Simulation summary

formula	symmetry	case	method	remark	formation enthalpy [eV/atom]
Ta3V3RhNi	R3	-	RPA@r²SCAN	-	-0.20
tetragonal WPtAu	No. 129	-	HSE06	doubtful: it includes the strain energy of another functional's geometry	-0.13
rhombohedral Pt3Ag	No. 166	-	r2SCAN	-	-0.02
cubic SrPb3O4	No. 221	-	r2SCAN	-	-1.53
hexagonal Sc6RuTeSe	No. 174	-	r²SCAN+rVV10	doubtful: it includes the strain energy of another functional's geometry	-0.88
orthorhombic Fe4PtNi	No. 47	-	PET-OMat-S (machine-learned potential)	doubtful: it relaxed to a cell whose proportions differ from the given one's by over 8%	-0.03
orthorhombic V5Al	No. 65	-	WC	-	-0.10
monoclinic SrCa2Cu9	No. 12	-	r²SCAN+D3(BJ)	-	-0.05
rhombohedral FeCoNi3	No. 160	-	LDA	doubtful: it includes the strain energy of another functional's geometry	0.01
orthorhombic SrCo2Ga5	No. 71	-	HSE06	doubtful: it includes the strain energy of another functional's geometry	-0.19
tetragonal VPd2Au2	No. 139	-	PET-OMat-S (machine-learned potential)	-	-0.17
KNaC2	Pnma	-	HSE06	-	0.19
rhombohedral LaRhCuZn	No. 160	-	MS-PBEl	doubtful: it includes the strain energy of another functional's geometry	-0.43
monoclinic Ca2V3O8	No. 12	-	r2SCAN	-	-2.93
monoclinic Ba4LiCu2AgAs4	No. 8	-	PET-MAD-S 1.6 (machine-learned potential)	-	-0.91
orthorhombic digallium pentatelluride	No. 36	-	SevenNet-l3i5+D3(BJ) (machine-learned potential)	-	-0.22
monoclinic MnPtS4	No. 10	-	rev-vdW-DF2	doubtful: it relaxed to a cell whose proportions differ from the given one's by over 8%	-0.55
triclinic Sc4Mo4B3C3	No. 2	-	PBEsol	-	-0.36
monoclinic Mn3IrRhSe8	No. 8	-	PBEsol	not the ground state	-0.31
tetragonal WVO4	No. 109	-	r²SCAN+D3(BJ)-ATM	-	-2.38
cubic Ti6Ir7Al16	No. 225	-	HSE06	-	-0.89
Sr2RuCuZn6	C2/m	-	r²SCAN+SOC	doubtful: it includes the strain energy of another functional's geometry	-0.18
cubic Ra2LaOsO6	No. 225	-	HSE06	not the ground state; doubtful: it includes the strain energy of another functional's geometry	-2.43
Ta5Ga2C3	R-3m	-	PBEsol	-	-0.62
trigonal PbB2O3F2	No. 157	atomically thin sheet, 1 layer	TPSS	doubtful: it includes the strain energy of another functional's geometry	-2.25
AuCuSeS3	P21/m	-	r2SCAN	-	-0.11
orthorhombic La3Cu	No. 62	-	r2SCAN	-	-0.07
RuPd2O6	P-31m	-	optB88-vdW	-	-0.72
orthorhombic RhWO5	No. 51	-	r2SCAN	-	-1.53
Y4SiAs2Se	I-4m2	-	r²SCAN+D3(BJ)	doubtful: it includes the strain energy of another functional's geometry	-1.71
monoclinic InAl3P2Sb2	No. 5	-	HSE06	doubtful: it includes the strain energy of another functional's geometry	-0.41
monoclinic CoTeBr	No. 12	-	optPBE-vdW	doubtful: it includes the strain energy of another functional's geometry	-0.40